Simulation summary

orthorhombic Eu2Ir2GeC (space group Immm, no. 71) was studied in DFT-r2SCAN, where its volume magnetization μ0M equals 1.31 T and its DOS spin polarization at EF equals 70 %.
Within r2SCAN+rVV10, CsTcBr6 (space group C2/m) is found to have a volume magnetization μ0M of 0.099 T and a DOS spin polarization at EF of 45 %.
orthorhombic Ba3MgZn3 (space group Cmcm, no. 63) was studied in DFT-r2SCAN, where its volume magnetization μ0M equals 0.018 T and its DOS spin polarization at EF equals 2 %.
monoclinic Cr3O(PO4)3 (space group P21/m, no. 11) was studied in r2SCAN+U, where its volume magnetization μ0M equals 0.35 T and its DOS spin polarization at EF equals 100 %.
CsK2NpCl6 (space group P21/c) was studied in r2SCAN+U, where its volume magnetization μ0M equals 0.13 T.
cubic VRh2Zn (space group Fm-3m, no. 225) was studied in DFT-r2SCAN, where its volume magnetization μ0M equals 0.20 T and its DOS spin polarization at EF equals 65 %.
Within DFT-r2SCAN, orthorhombic Ag2CuF5 (space group Pbam, no. 55) is found to have a volume magnetization μ0M of 0.24 T and a DOS spin polarization at EF of -100 %.
tetragonal Li2RuO4 (space group P4122, no. 91) was studied in DFT-r2SCAN, where its volume magnetization μ0M equals 0.32 T and its DOS spin polarization at EF equals 100 %.
Within DFT-r2SCAN, Hf3FeRh2 (space group P4/mmm) is found to have a volume magnetization μ0M of 0.13 T and a DOS spin polarization at EF of 21 %.
Within r2SCAN+rVV10, K3Ce2PaS6 (space group C2/m) is found to have a volume magnetization μ0M of 0.14 T and a DOS spin polarization at EF of 90 %.
Within r2SCAN+U, CsNaWF6 (space group P-31c) is found to have a volume magnetization μ0M of 0.13 T.
trigonal Li6CaAmO6 (space group P-31c, no. 163) was studied in DFT-r2SCAN, where its volume magnetization μ0M equals 0.38 T.